amorphous In-Ga-Zn oxide (In:Ga:Zn = 3:1:2), O atom (neighbours Ga at 1.82 Å (which has 4 O), Zn at 1.92 Å (4 O), Zn at 1.94 Å (3 O); 3.19 Å from the defect) at interstitial H (charge -1; as H on metal; nearest metals Zn at 1.6 Å, In at 2.1 Å, Zn at 2.6 Å, Zn at 2.7 Å and Zn at 3.1 Å) | r2SCAN (remark: such values missed their lab check; a learned potential made the glass; usually not the lowest form at this charge) | C_Q(¹⁷O): 4.00 MHz | asymmetry η$_{Q}$ of the quadrupole coupling tensor: 0.74
gaseous ZnClI | ωB97X-D3(BJ) | dipole moment μ: 0.82 D
AlCl2F* on Al/Ni-terminated NiAl(110) | rev-vdW-DF2 (remark: this method missed its lab check on binding energies) | adsorption free energy in the harmonic approximation at 200 °C and 10 Pa: -0.47 eV | adsorption free energy in the harmonic approximation at 300 °C and 10 Pa: -0.21 eV | adsorption free energy in the harmonic approximation at 400 °C and 10 Pa: 0.04 eV
gaseous AlCl2(OSiH3), name: dichloro(siloxo)aluminium | ωB97X-D3(BJ) | Al Hirshfeld charge: 0.63 e | Hirshfeld charge on each Cl atom: -0.19 e | Hirshfeld charge on the siloxo ligand: -0.26 e
Ti-doped monoclinic HfO$_{2}$ (P21/c) with 3.12% of cation sites substituted, zero stress, one Hf$_{31}$TiO$_{64}$ special quasirandom structure (SQS) | r2SCAN | ε$_{r}$^S (static, mean): 18.3 | lowest eigenvalue of the clamped static dielectric tensor: 14.9 | intermediate principal component of the static permittivity tensor (clamped): 19.0 | maximum principal value of the clamped static dielectric tensor (constant strain): 21.0
gas-phase ion-pair formation e⁻ + tBuCOOH → tBu⁺ + HOCO⁻ + e⁻, parent molecule: pivalic acid | r2SCAN-D4//ωB97X-D3(BJ) (remark: not checked against measurements) | 0 K thermochemical threshold energy: 8.97 eV
bare W(110), reaction Ta(NtBu)(NMe2)3 → Ta(NtBu)(NMe2)2* + NMe2* (Ta(NtBu)(NMe2)3 = (tert-butylimido)tris(dimethylamido)tantalum) at a full inhibitor layer of (dimethylamino)trimethylsilane (bound by SiMe3(NMe2) → SiC5H14N* + ½ H2; 2.0 per nm²), 1.48 nm² cell | optB88-vdW//r2SCAN+rVV10 (remark: not checked against measurements; the inhibitors move aside, over an unknown barrier) | E$_{TS}$ relative to the separated reactants: 1.79 eV | activation barrier from the adsorbed state: 2.76 eV | shift of the transition-state energy by the inhibitor, inhibited less uninhibited surface, each at its best site: 5.50 eV | reaction energy with the products still adsorbed, referenced to the separated reactants: 1.34 eV
the gas-phase abstraction Zn(CH3)2 + H → Zn(CH2)(CH3) + H2 | ωB97X-D3(BJ) | activation entropy ΔS‡ at 298 K and 1 bar for the doublet pathway from isolated reactants: -86.5 J/(mol K) | ZPE contribution to ΔH‡ relative to the separated reactants on the doublet surface: -5.1 kJ/mol
zinc-blende GaP in F-43m, O on P's site next to Zn on Ga's site, net spin 1 μB at charge -1 and 0 μB at charge -2 | HSE06 (remark: one charge is never the lowest (negative U); the pair isn't bound at some charges) | generalized coordinate change ΔQ, charge states -1/-2: 8.84 amu^½ Å | maximum atomic displacement between charge states -1 and -2: 0.84 angstrom
orthorhombic Pd$_{2}$B in Pnnm, #58, r2SCAN-relaxed structure, c < a < b | r2SCAN + Boltzmann transport with a constant mean free path (remark: this method missed its lab check; so anisotropic that a polycrystal's value can lie far from the mean) | 295 K Hall concentration (unsigned, from the mean Hall coefficient): 8.12 ×10²² cm⁻³ | μ$_{H}$(295 K) per nm of mean free path: 0.644 cm2/V·s
gaseous SiH3CH2SiH2Me, name: 1,3-disilabutane | binary-encounter-Bethe (BEB) theory on Hartree-Fock orbitals with an ωB97M-V threshold | peak total electron-impact ionisation cross-section: 13.6 Å²
cubic Ge in Fd$\bar{3}$m, #227, interstitial Pt atom at an intrinsic stacking fault (ISF) on (111), defect charge of 0 | r2SCAN (VASP) (remark: not checked against measurements) | segregation energy at the lowest-energy site in the fault (negative = bound): -0.356 eV